DFT results

- α-Al2O3 [R-3c], Mg on Al's site, charge +1, spin 1, about C1 symmetry, nucleus: O with 4 Al at 1.88 to 2.04 Å, 6.87 Å from the atom with the most spin: r2SCAN on HSE06 geometries (remark: in a test radical the isotropic part was over 25% off the all-electron value) ¹⁷O isotropic hyperfine coupling constant -14.9 MHz, anisotropic ¹⁷O hyperfine coupling constant b (A∥ = a + 2b) -16.1 MHz